Calculated properties

Q: What does LAK with a full core hole on r²SCAN geometries give for an O atom (neighbours Ga at 1.81 Å (which has 4 O), In at 2.11 Å (5 O), In at 2.24 Å (6 O)) in amorphous In-Ga-Zn oxide (In:Ga:Zn = 1:3:2) (defect-free, quenched sample 4, 1 eV broadening, energy scale calibrated to ZnO's measured peak) (remark: such values missed their lab check; a learned potential made the glass)?
A: The onset of the O K-edge absorption (where the cross-section reaches 0.25 Mb) is 531.28 eV, the centroid of the O K-edge absorption (over 528 to 548 eV) is 538.17 eV, the peak energy of the O K-edge absorption (1st of 4 peaks) is 533.6 eV, the peak energy of the O K-edge absorption (2nd of 4 peaks) is 536.8 eV, the peak energy of the O K-edge absorption (3rd of 4 peaks) is 539.3 eV and the peak energy of the O K-edge absorption (4th of 4 peaks) is 543.5 eV.

Q: What does r²SCAN-D4//ωB97X-D3(BJ) give for gaseous AlMe(PH3) (name: methyl(phosphine)aluminium) (remark: not checked against measurements)?
A: The vertical ionization energy is 6.85 eV and the adiabatic ionization energy is 6.36 eV.

Q: What does transition-state theory on r²SCAN+rVV10 give for the etch step (*Si)2SiF2 + HF(g) → (*Si)SiF3 + *SiH (HF breaking the Si-Si back bond; once the site has reacted with 1 F2) on F-terminated Si0.5Ge0.5(100)-(2×1) with one F per dimer atom (Si site with initial bond lengths Si–F 1.59 and 1.59 Å, Si–Si 2.33 and 2.34 Å, cleavage of the 2.34 Å bond, 1.22 nm² surface cell) (remark: this method missed its lab check on barriers; one random arrangement of the alloy)?
A: The log10 of the rate of crossing the barrier in s⁻¹ (from the gas at 1 Torr, per free site, 25 °C) is -13.0, the log10 of the rate of crossing the barrier in s⁻¹ (from the gas at 1 Torr, per free site, 250 °C) is -6.4, the log10 of the rate of crossing the barrier in s⁻¹ (from the gas at 1 Torr, per free site, 600 °C) is -2.8, the log10 of the rate constant of crossing the barrier in s⁻¹ (from the adsorbed state, 25 °C) is -11.7, the log10 of the rate constant of crossing the barrier in s⁻¹ (from the adsorbed state, 250 °C) is -1.6 and the log10 of the rate constant of crossing the barrier in s⁻¹ (from the adsorbed state, 600 °C) is 3.8.

Task: estimate the HSE06 ΔSCF result for a Si atom (bonded to 1 O at 1.66 Å and 3 Si at 2.29 to 2.61 Å; 1.4 Å from the defect's centre; 0.9 Å into the Si from the interface) at an O vacancy (charge 0; 0.4 Å into the Si from the interface) in a stack of SiO2 on Si(001) (model 3) (remark: atoms' shifts narrowly missed their lab check; one small model of the interface; the frozen core made Si's shifts 12% too large in test molecules).
Answer: core-level Si 2p binding-energy shift (relative to the same atom without the defect) -0.55 eV

Q: What does r²SCAN+rVV10 give for free-standing 1T-HfS2 monolayer with an S interstitial inside the layer (remark: the same atoms are lower as another defect; depends on the cell's size; not checked against measurements)?
A: The binding energy of the free neutral atom to the sheet (positive if bound) is -0.87 eV.

Q: What does RPBE on rescaled r²SCAN geometries give for a freestanding 0.46-nm-diameter nanowire oriented along the [010] direction of PtSi (platinum silicide) (space group Pnma) (4 atoms per unit cell, composition Pt2Si2) (remark: not checked against measurements; the relaxation wasn't fully converged)?
A: The excess energy over the bulk crystal (0 K) is 1.053 eV/atom and the excess energy per nominal surface area (0 K) is 1.26 J/m².

Q: What does DD-RSH-CAM give for a Mn substitutional on Sn in α-tin monoxide (remark: this method missed its lab check)?
A: The only stable charge is 0.00 e.

Task: estimate the HSE06 result for a vacancy of Al next to a vacancy of O in theta-Al2O3 (space group C2/m) (charge 0, spin 1/2, on the Al site with 4 O at a mean 1.77 Å and the O site with 3 Al at a mean 1.83 Å, about Cs symmetry, nucleus: Al with 4 O at 1.73 to 1.80 Å, 3.21 Å from the atom with the most spin) (remark: the sign means little, as η is near 1).
Answer: quadrupole coupling eQVzz/h of ²⁷Al -5.29 MHz and field-gradient asymmetry η 0.94